First-principles data

Q: What does DFT (PBEsol) give for tetragonal Ca2SeH2 [I4/mmm, tetragonal]?
A: The K_0 is 52 GPa.

Q: What does RS-DDH give for orthorhombic GeAsSe [Pnna, orthorhombic] (uniaxial strain ε = +0.75% along [010])?
A: The calculated lowest direct bandgap is 2.247 eV.

Q: What does DFT (r2SCAN) give for monoclinic Hg3S2Se [C2/c, monoclinic] (using the Pb3S2Se cell parameters) (remark: without LO-TO splitting)?
A: The maximum zone-center phonon frequency (no LO-TO splitting) is 320 cm-1.

Task: estimate the DFT (r2SCAN) result for cubic HgS (mercury(II) sulfide) [Fm-3m, cubic] (using the PbS cell parameters).
Answer: electronic DOS in a window of about ±0.2 eV centered on the Fermi energy 0.597 states/eV per atom and mean Fermi velocity ⟨v_F⟩ 3.996 10⁵ m/s

Task: estimate the PET-OMAD-S (machine-learned potential) result for monoclinic GaAlS2Se [Cm, monoclinic] (remark: without LO-TO splitting).
Answer: maximum zone-center phonon frequency (no LO-TO splitting) 483 cm-1

Task: estimate the rVV10 result for hexagonal ScHBrI [P6_3mc, hexagonal] (using the YHBrI cell parameters).
Answer: lowest Γ-point phonon frequency excluding acoustic modes (imaginary reported as negative) 12.85 cm-1

Task: estimate the DFT (LDA) result for tetragonal MgCd2STe2 [I-4m2, tetragonal] (remark: without LO-TO splitting).
Answer: maximum zone-center phonon frequency (no LO-TO splitting) 293 cm-1

Task: estimate the GW (G0W0@HSE06) result for SrBi2TiO6 [R3] (at 4 GPa).
Answer: calculated VBM–CBM gap 4.1 eV

Task: estimate the DFT (r2SCAN) result for tetragonal LaIrSiP [P4/nmm, tetragonal].
Answer: ab-plane electron-phonon resistivity at 300 K 42.32 μΩ-cm, phonon-induced electrical resistivity in the c direction at 300 K 43.57 μΩ-cm, electron-phonon coupling constant λ 0.444 and average distance an electron travels between collisions at 300 K 6.002 nm

Q: What does DFT (LDA) give for monoclinic VHf2S2Se4 [C2, monoclinic]?
A: The electronic DOS in a window of about ±0.2 eV centered on the Fermi energy is 0.499 states/eV per atom, the spin polarisation in the vicinity of the Fermi level is 86.72 % and the largest atomic spin magnetic moment is 1.103 μ_B.

Q: What does hybrid DFT (HSE06) give for rhombohedral Sr3Ca3SnS8 [R-3m, rhombohedral] (uniaxial strain ε = +1.5% along [11-20])?
A: The calculated lowest direct bandgap is 2.073 eV.

Task: estimate the PET-OMat-S (machine-learned potential) result for monoclinic Ge3STe2 [Cm, monoclinic] (remark: without LO-TO splitting).
Answer: maximum zone-center phonon frequency (no LO-TO splitting) 228 cm-1

Q: What does SevenNet-0 (machine-learned potential) give for tetragonal CoNiCd2 [P4/mmm, tetragonal] (remark: doubtful: it relaxed to a cell whose proportions differ from the given one's by over 8%)?
A: The lowest Γ-point phonon frequency excluding acoustic modes (imaginary reported as negative) is -53.00 cm-1.

Q: What does DFT (PBEsol) give for cubic HfCu4Au [F-43m, cubic]?
A: The calculated VBM–CBM gap is 0.0 eV.

Q: What does DFT (PBEsol) give for Ba2SrMg6N6 [P-31m]?
A: The hole eff. mass (directional harmonic avg.) is 0.442 m_e, the G_Hill is 65.13 GPa, the E_Hill is 158.8 GPa, the frequency of the highest optical mode at Γ in the computed cell is 487.9 cm-1, the excess enthalpy over a mechanical mixture of P-3m1 SrMg2N2 and P-3m1 BaMg2N2 is 9.029 meV/atom and the Poisson's ratio (Voigt–Reuss–Hill average) is 0.219.

Task: estimate the Stillinger-Weber (force field) result for orthorhombic Cd2HgZnS4 [Pmm2, orthorhombic].
Answer: average volume per atom 24 Å3/atom